Computed values

crystal, symmetry, functional, result
Co-Ni-Pt compound CoNi4Pt3, P4/mmm, r²SCAN, absolute local spin moment on Co including SOC 2.09 Bohr magnetons; absolute local spin moment on Pt including SOC 0.32 Bohr magnetons; net spin magnetisation including spin-orbit coupling 6.09 μB per formula unit
HfNi2B4 (hafnium nickel boride), Immm, r²SCAN, absolute local spin moment on Ni including SOC 0.16 Bohr magnetons; net spin magnetisation including spin-orbit coupling 0.38 μB per formula unit
Hf2CrB2 (hafnium chromium boride), P4/mbm, r²SCAN, absolute local spin moment on Cr including SOC 1.84 Bohr magnetons
Pd2CrTe6, C2/m, r²SCAN+rVV10, absolute local spin moment on Cr including SOC 3.04 Bohr magnetons; net spin magnetisation including spin-orbit coupling 2.84 μB per formula unit
BiMnRhO6, P42nm, r²SCAN+U, absolute local spin moment on Mn including SOC 3.00 Bohr magnetons; absolute local spin moment on Rh including SOC 0.19 Bohr magnetons; net spin magnetisation including spin-orbit coupling 3.00 μB per formula unit
TlFePaO5 (thallium iron protactinium oxide), P-1, r²SCAN+U, absolute local spin moment on Fe including SOC 3.72 Bohr magnetons
RbNpVO6 (rubidium neptunium vanadium oxide), C2, r²SCAN+U, absolute local spin moment on Np including SOC 0.75 Bohr magnetons; net spin magnetisation including spin-orbit coupling 0.93 μB per formula unit
CsNaPuF6, P-31c, r²SCAN, absolute local spin moment on Pu including SOC 3.33 Bohr magnetons; net spin magnetisation including spin-orbit coupling 3.83 μB per formula unit
CeLuCu2O2Te2, P4mm, r²SCAN, absolute local spin moment on Ce including SOC 0.89 Bohr magnetons; net spin magnetisation including spin-orbit coupling 0.99 μB per formula unit
Hf3TaFe8, R3m, r²SCAN, absolute local spin moment on Hf including SOC 0.51 Bohr magnetons; absolute local spin moment on Ta including SOC 0.69 Bohr magnetons; absolute local spin moment on Fe including SOC 2.42 Bohr magnetons; net spin magnetisation including spin-orbit coupling 14.79 μB per formula unit
Ti-Ir-Pt compound Ti2IrPt, Cmmm, r²SCAN, absolute local spin moment on Ti including SOC 0.41 Bohr magnetons
LuCr4Am3O12 (lutetium chromium americium oxide), Pm, r²SCAN+U, absolute local spin moment on Cr including SOC 2.37 Bohr magnetons; absolute local spin moment on Am including SOC 5.19 Bohr magnetons